Relaxed structures from a DFT study of a Si vacancy near the interface of Si3N4 on Si(111)

They can include metastable forms and reference structures, such as a clean host or a free molecule. Learned potentials proposed many of the starting structures, and made any amorphous part.

A periodic cell (H50N166Si343, charge -1, net moment 1 μB), relaxed in HSE06:
559
Lattice="11.5491 13.3358 0 -11.5491 13.3358 0 -0.9832 0.6514 26.3475" pbc="T T T"
Si 1.601 3.384 0.476
Si -4.116 6.504 0.46
Si -0.403 6.681 0.47
Si 1.605 16.722 0.505
Si -4.119 19.828 0.464
Si -0.414 20.013 0.482
Si 3.614 6.912 0.572
Si 3.608 20.259 0.571
Si -5.861 10.212 0.723
Si 1.781 10.177 0.661
Si 5.687 10.195 0.718
Si -0.328 13.649 0.739
Si 11.217 13.644 0.721
Si -6.27 16.933 0.7
Si 5.278 16.934 0.71
Si 1.775 23.512 0.655
Si -8.067 13.515 0.755
Si 3.489 13.52 0.775
Si -2.224 10.236 0.945
Si -2.234 23.559 0.933
Si -2.208 3.383 0.991
Si -2.208 16.72 1.004
Si 7.482 13.514 1.147
Si 1.644 5.676 1.183
Si -4.066 13.53 1.162
Si 1.639 19.021 1.196
Si -0.228 8.992 1.277
Si -0.235 22.325 1.269
Si 7.473 8.837 1.401
Si -4.074 8.858 1.406
Si -7.865 9.104 1.455
Si 3.684 9.09 1.459
Si -9.982 12.392 1.486
Si 1.574 12.393 1.498
Si -8.076 15.711 1.524
Si -6.102 19.085 1.544
Si 5.444 19.099 1.529
Si -2.221 5.662 1.594
Si -6.089 12.415 1.558
Si 5.463 12.395 1.551
Si 3.484 15.719 1.575
Si -4.289 15.823 1.63
Si 7.259 15.809 1.606
Si -2.231 18.992 1.618
Si -0.23 2.407 1.708
Si -0.229 15.747 1.728
Si -2.121 12.427 1.814
Si 9.428 12.415 1.796
Si 1.667 5.67 3.666
Si -0.216 9.005 3.735
Si 1.658 19.026 3.678
Si -0.236 22.335 3.722
Si -4.106 9.004 3.811
Si 3.641 9.033 3.823
Si 7.44 8.957 3.804
Si -8.028 15.708 3.845
Si 3.632 22.397 3.817
Si -2.204 5.718 3.934
Si -9.938 12.39 3.857
Si -6.084 12.439 3.905
Si 1.627 12.391 3.871
Si 5.476 12.399 3.892
Si 3.546 15.725 3.92
Si 7.374 15.754 3.944
Si -6.034 19.043 3.913
Si 5.507 19.091 3.894
Si -0.264 2.376 4.018
Si -0.261 15.721 4.039
Si -4.191 15.78 3.972
Si -2.243 19.019 3.974
Si -2.13 12.404 4.098
Si 9.411 12.38 4.078
Si 1.704 7.873 4.547
Si 1.693 21.244 4.54
Si -0.238 4.624 4.649
Si 3.561 4.569 4.619
Si -2.155 7.96 4.626
Si 7.412 11.229 4.601
Si -7.988 11.282 4.609
Si -4.146 11.284 4.62
Si 3.566 11.255 4.617
Si 3.562 17.959 4.638
Si -2.155 21.264 4.633
Si 5.522 7.92 4.691
Si -6.026 7.965 4.682
Si -0.222 11.207 4.693
Si -9.899 14.586 4.733
Si 1.658 14.592 4.749
Si 5.474 14.618 4.71
Si 9.315 14.631 4.744
Si -6.116 14.67 4.717
Si -0.247 17.969 4.668
Si 7.414 17.962 4.714
Si -0.23 24.533 4.682
Si -2.242 14.655 4.768
Si -4.165 17.942 4.866
Si 1.784 7.763 6.94
Si 1.704 21.263 6.934
Si -0.241 4.607 7.012
Si 5.533 7.88 7.046
Si -6.024 7.987 7.033
Si -2.176 7.99 6.988
Si -0.22 11.236 7.032
Si 3.584 11.245 6.961
Si 7.393 11.246 6.976
Si -7.962 11.322 6.95
Si -4.206 11.444 6.993
Si -6.315 15.055 7.038
Si -7.773 17.53 6.967
Si 3.589 17.946 7.026
Si -0.267 17.953 7.034
Si -2.173 21.25 6.997
Si -0.257 24.587 7.021
Si -4.1 4.623 7.057
Si -9.952 14.576 7.081
Si 1.652 14.605 7.094
Si 5.486 14.615 7.06
Si 9.299 14.607 7.092
Si -2.251 14.657 7.117
Si -4.272 17.853 7.259
Si 1.716 10.051 7.71
Si -2.247 10.255 7.706
Si -2.209 23.486 7.713
Si 1.694 23.504 7.715
Si 1.677 3.469 7.828
Si 3.736 6.529 7.788
Si -0.228 6.83 7.752
Si -4.103 6.856 7.788
Si 5.484 10.133 7.8
Si -6.056 10.232 7.797
Si -7.972 13.54 7.776
Si -0.291 13.499 7.841
Si 3.584 13.453 7.798
Si -4.089 20.121 7.815
Si -0.218 20.172 7.764
Si 3.617 20.162 7.802
Si -0.318 26.821 7.836
Si -2.181 3.491 7.859
Si 7.375 13.467 7.863
Si -4.32 13.761 7.861
Si 5.534 16.847 7.859
Si -2.214 16.867 7.891
Si 1.652 16.85 7.853
Si 1.705 10.15 10.033
Si -2.202 10.2 10.027
Si -5.804 16.897 10.045
Si -2.193 23.517 10.035
Si 1.698 23.535 10.037
Si -4.124 6.838 10.137
Si -0.217 6.813 10.1
Si -7.915 13.521 10.113
Si 3.626 13.458 10.13
Si -0.222 20.161 10.112
Si -2.182 3.475 10.236
Si 1.701 3.501 10.208
Si 3.679 6.714 10.159
Si -6.052 10.216 10.16
Si 5.499 10.17 10.163
Si -11.807 13.552 10.206
Si -0.254 13.55 10.21
Si 5.58 16.847 10.246
Si 1.661 16.857 10.23
Si 3.634 20.132 10.171
Si -4.121 20.173 10.159
Si 7.395 13.475 10.257
Si -4.173 13.559 10.252
Si -2.182 16.809 10.263
Si -0.255 9.078 10.7
Si -0.239 22.424 10.712
Si -7.982 9.04 10.832
Si 3.573 8.973 10.811
Si -4.103 9.08 10.829
Si 3.624 15.694 10.831
Si -7.8 15.772 10.758
Si -4.089 22.404 10.845
Si -2.182 5.739 10.861
Si -9.84 12.421 10.86
Si -2.201 12.397 10.855
Si 1.692 12.376 10.863
Si 9.375 12.368 10.881
Si -2.177 19.076 10.878
Si 1.704 5.739 10.993
Si 1.695 19.097 11.011
Si -0.244 2.445 11.103
Si -6.08 12.397 11.094
Si 5.469 12.35 11.105
Si -0.255 15.778 11.127
Si -5.949 19.01 11.119
Si 5.559 19.066 11.102
Si -4.097 15.731 11.205
Si 7.462 15.68 11.156
Si -0.285 9.084 12.99
Si -0.279 22.424 13
Si 3.479 9.025 13.133
Si -4.154 9.091 13.148
Si -7.898 15.717 13.077
Si 3.612 15.692 13.129
Si 3.474 22.393 13.146
Si -2.19 5.802 13.182
Si 9.378 12.345 13.203
Si -2.179 12.364 13.185
Si 1.67 12.445 13.201
Si -9.876 12.463 13.197
Si -2.187 19.139 13.197
Si -4.15 22.421 13.16
Si 1.781 5.8 13.386
Si 1.778 19.146 13.401
Si -0.281 2.568 13.541
Si -6.152 12.342 13.533
Si 5.396 12.316 13.543
Si 5.599 19.077 13.548
Si 7.478 15.639 13.634
Si -0.287 15.901 13.562
Si -5.933 19.074 13.559
Si -4.058 15.649 13.659
Si -2.187 8.046 13.865
Si -0.209 11.259 13.875
Si -2.181 21.382 13.875
Si -0.195 24.599 13.881
Si -6.115 8.101 13.993
Si 5.44 8.088 14.001
Si -4.106 11.263 13.998
Si 7.448 11.251 14.016
Si -9.844 14.721 13.988
Si 1.678 14.698 14.026
Si 1.524 8.059 14.059
Si -7.883 17.825 14.082
Si 3.65 17.821 14.086
Si 1.529 21.407 14.071
Si -0.247 5.032 14.195
Si -8.157 11.135 14.165
Si 3.387 11.108 14.154
Si -0.247 18.37 14.211
Si -3.911 4.654 14.329
Si -2.014 14.405 14.304
Si 9.546 14.4 14.29
Si -6.208 14.572 14.33
Si 5.327 14.55 14.334
Si -3.903 17.991 14.354
H -3.927 11.071 15.469
H 7.628 11.07 15.488
N -1.877 8.216 15.586
N -6.164 8.71 15.616
N 5.391 8.72 15.616
N 0.141 11.221 15.616
N -1.867 21.557 15.594
N 0.15 24.565 15.621
N -9.561 14.794 15.7
N 1.977 14.777 15.733
N -8 17.223 15.686
N 3.542 17.216 15.69
N -0.548 5.87 15.81
N 1.029 8.43 15.782
N 2.998 10.449 15.801
N -8.547 10.463 15.809
H -4.414 15.469 15.81
H 7.112 15.473 15.798
N -0.537 19.209 15.827
N 1.037 21.773 15.793
N -1.7 13.578 15.86
N 9.847 13.584 15.856
N -3.456 4.799 16.025
H -2.181 9.111 15.955
N -3.442 18.14 16.048
H -2.17 22.452 15.963
N -6.747 14.582 16.063
N 4.796 14.573 16.065
H -5.406 8.375 16.203
H 6.161 8.405 16.199
Si -0.428 7.614 16.3
Si 1.324 10.105 16.306
H -9.983 14.113 16.331
Si -8.185 15.586 16.295
Si 3.357 15.578 16.305
Si -0.421 20.954 16.309
Si 1.33 23.449 16.313
H 1.546 14.116 16.381
Si -1.834 5.011 16.631
Si -7.246 9.581 16.623
Si 4.303 9.579 16.622
H -0.298 3.186 16.669
Si -0.586 12.392 16.657
H -0.282 16.521 16.685
Si -1.821 18.346 16.651
Si -0.581 25.736 16.658
N -4.365 15.574 16.821
N 7.172 15.577 16.809
N -1.269 3.395 16.859
N -1.253 16.731 16.874
Si -2.779 13.367 17.203
Si 8.768 13.366 17.198
N -4.5 13.013 17.276
N 7.047 13.013 17.274
Si -4.426 17.269 17.268
Si 7.112 17.272 17.256
Si -7.506 17.727 17.277
Si 4.035 17.727 17.28
Si -5.593 14.491 17.374
Si 5.953 14.489 17.375
H 3.241 7.63 17.509
H -3.366 7.9 17.533
N -5.902 17.934 17.515
N 5.64 17.943 17.507
H 3.236 20.971 17.509
H -3.357 21.22 17.538
H -8.027 12.425 17.58
H 3.517 12.421 17.576
H 2.017 5.437 17.666
N -6.325 10.573 17.681
N 5.221 10.573 17.68
N -1.878 11.91 17.67
N 0.652 13.049 17.725
N -10.89 13.056 17.721
H 2.007 18.77 17.67
N -1.875 25.249 17.667
N 3.669 8.508 17.788
N 3.668 21.847 17.788
N -8.28 16.209 17.882
N 3.269 16.208 17.888
N 2.954 5.528 18.038
N -0.707 8.159 18.036
N 0.994 10.398 18.012
Si -4.931 11.507 18.041
Si 6.616 11.507 18.04
N 2.945 18.862 18.041
N -0.701 21.498 18.043
N 0.994 23.741 18.017
N -1.984 5.821 18.146
H -11.219 13.897 18.186
H 0.304 13.877 18.2
N -1.966 19.153 18.168
Si -1.904 2.718 18.287
Si -1.893 16.05 18.299
Si -2.275 7.447 18.387
N -2.152 14.375 18.442
N 9.388 14.379 18.435
Si -2.265 20.779 18.397
N -3.695 10.363 18.533
N 7.854 10.364 18.531
N -8.325 12.155 18.51
N 3.22 12.152 18.507
N -3.373 3.617 18.64
Si -9.991 11.937 18.704
Si 1.555 11.93 18.704
N -3.361 16.949 18.652
H -1.507 5.378 18.921
H -1.478 18.716 18.94
Si 0.09 9.339 19.032
N -6.41 14.768 19.014
N 5.136 14.768 19.015
Si 0.092 22.68 19.035
Si -2.303 11.216 19.141
Si -2.302 24.554 19.139
H 0.14 3.527 19.164
Si -7.092 11.156 19.178
Si 4.454 11.155 19.177
H 0.155 16.848 19.179
Si -7.11 8.385 19.299
Si 4.442 8.383 19.298
N -0.6 2.895 19.435
N -5.418 8.115 19.376
Si -7.776 15.894 19.444
N -5.415 21.45 19.376
N -5.658 12.064 19.486
N 5.888 12.064 19.485
H -4.213 14.418 19.543
H 7.33 14.417 19.54
Si 3.769 15.894 19.451
N -0.591 16.223 19.451
Si 3.088 5.577 19.747
Si -4.201 9.254 19.678
Si 3.083 18.914 19.75
Si -4.199 22.589 19.677
Si -2.856 14.004 19.947
Si 8.689 14.005 19.941
H -9.904 15.086 19.916
H 1.648 15.07 19.926
N -3.072 7.781 19.99
N -1.201 10.154 20.005
N -3.068 21.119 19.994
N -1.201 23.493 20.005
N 3.711 7.129 20.148
N 3.707 20.465 20.147
Si -3.758 4.177 20.174
Si -5.962 13.583 20.168
Si 5.583 13.582 20.168
Si -3.748 17.511 20.183
N -4.938 5.417 20.297
N 1.186 8.999 20.348
N -7.421 9.815 20.265
N 4.127 9.813 20.264
N -2.953 12.328 20.317
N 8.595 12.33 20.314
N -7.474 17.497 20.271
N 4.07 17.498 20.274
N -4.93 18.75 20.299
N -10.039 11.964 20.439
N 1.508 11.961 20.439
N 1.186 22.337 20.351
N 1.535 6.105 20.539
Si -4.716 7.017 20.475
N -9.099 15.323 20.489
N 2.449 15.322 20.497
N 1.533 19.441 20.546
Si -4.711 20.351 20.476
Si 2.207 7.688 20.83
H -2.464 7.885 20.808
Si 2.204 21.025 20.833
H -2.465 21.225 20.815
N -2.266 4.527 20.933
N -2.257 17.857 20.947
Si -1.179 3.159 21.007
Si -1.172 16.489 21.021
N -4.343 9.934 21.215
N 7.206 9.934 21.213
N -2.376 15.149 21.163
N 9.168 15.153 21.153
N -4.77 16.573 21.236
N 6.774 16.574 21.23
Si -6.034 17.749 21.224
Si 5.51 17.751 21.227
N -7.172 12.956 21.262
N 4.372 12.956 21.263
Si 1.362 10.483 21.368
Si 1.362 23.822 21.368
Si -8.777 12.511 21.61
Si 2.768 12.512 21.613
N -4.974 13.989 21.566
N 6.571 13.989 21.564
Si -3.806 11.546 21.711
Si 7.742 11.545 21.709
N 0.331 3.917 21.784
Si -1.334 10.098 21.783
N 0.339 17.248 21.801
Si -1.334 23.434 21.783
Si 0.667 5.575 21.906
Si 0.67 18.908 21.916
Si 3.767 9.649 22.03
Si -7.781 9.651 22.032
Si -3.935 15.295 21.977
Si 7.61 15.297 21.97
N -5.017 7.356 22.147
N -5.011 20.689 22.148
Si -9.468 15.299 22.201
Si 2.077 15.302 22.211
N -8.808 10.938 22.332
N 2.741 10.937 22.332
N 2.723 8.265 22.378
N 2.724 21.601 22.379
Si -2.117 5.04 22.523
N -0.837 6.206 22.528
Si -4.946 8.979 22.545
N 0.151 10.432 22.518
Si -2.113 18.371 22.536
N -0.834 19.537 22.54
Si -4.945 22.312 22.543
N 0.15 23.769 22.517
N -2.425 11.164 22.598
Si -6.056 13.139 22.568
Si 5.49 13.138 22.567
N -2.427 24.499 22.597
N -1.936 8.697 22.757
N -9.116 13.681 22.756
N 2.429 13.68 22.764
N -1.935 22.031 22.759
N -6.351 18.32 22.871
N 5.195 18.32 22.875
N -5.014 11.891 23.003
N 6.533 11.891 23.001
H 2.604 5.485 23.114
N -6.469 9.557 23.063
N 5.08 9.554 23.058
H 2.612 18.829 23.115
N -10.946 15.254 23.176
N 0.606 15.256 23.199
N -3.485 5.516 23.324
N 1.686 5.888 23.285
N -8.213 16.03 23.25
N 3.336 16.031 23.256
N -3.484 18.847 23.331
N 1.691 19.225 23.291
N -1.603 3.605 23.391
Si -5.085 6.113 23.392
N -1.597 16.94 23.408
Si -5.082 19.446 23.394
Si 0.094 3.518 23.479
Si 0.1 16.858 23.501
Si -1.066 7.476 23.656
N -3.737 15.236 23.675
N 7.809 15.238 23.667
Si -1.068 20.81 23.665
Si 1.972 7.544 23.777
Si -2.643 9.921 23.788
Si 1.971 20.884 23.779
Si -2.644 23.256 23.787
N -6.583 13.906 24.01
N 4.964 13.906 24.009
Si -8.249 14.413 24.021
Si 3.299 14.413 24.028
Si -7.149 17.188 24.003
Si 4.399 17.187 24.009
N 0.425 8.208 24.136
N -4.261 9.537 24.077
Si -5.601 10.658 24.071
Si 5.947 10.655 24.067
N 0.423 21.544 24.138
N -4.262 22.871 24.074
Si 0.186 9.942 24.178
Si 0.185 23.278 24.176
Si -2.425 2.669 24.583
Si -5.191 14.861 24.567
Si 6.357 14.86 24.561
Si -2.424 16.002 24.596
N -1.381 10.159 24.909
Si -10.961 15.043 24.885
Si 0.591 15.047 24.907
N -5.95 16.316 24.882
N 5.604 16.316 24.882
N -1.382 23.498 24.907
Si -3.191 5.705 25.006
H 3.895 7.988 24.971
H -9.532 11.192 24.969
H 2.019 11.188 24.972
Si -3.193 19.036 25.016
H 3.895 21.324 24.974
N 0.626 3.485 25.146
N -1.863 6.875 25.135
N -1.867 20.208 25.144
N -4.811 6.454 25.156
N 2.962 7.646 25.175
H 4.95 12.245 25.225
H -6.596 12.254 25.223
N 0.632 16.824 25.172
H -5.271 16.988 25.234
H 6.287 16.988 25.225
N -4.813 19.784 25.158
N 2.959 20.99 25.177
N -1.197 1.469 25.343
N 1.126 10.824 25.273
H -1.42 11.08 25.326
H -8.151 18.918 25.316
H 3.375 18.901 25.326
N 1.125 24.16 25.27
H -1.421 24.419 25.322
N 5.069 11.245 25.383
N -6.476 11.254 25.386
N -9.393 14.316 25.366
N 2.165 14.327 25.386
N -1.194 14.806 25.36
N -7.661 18.035 25.388
N 3.883 18.028 25.397
N -3.006 4.037 25.591
H -3.882 13.333 25.626
H 7.662 13.319 25.608
N -3.006 17.369 25.603
H 8.139 11.255 25.841
H -3.395 11.269 25.853
N -4.481 14.108 25.877
N 7.067 14.095 25.864
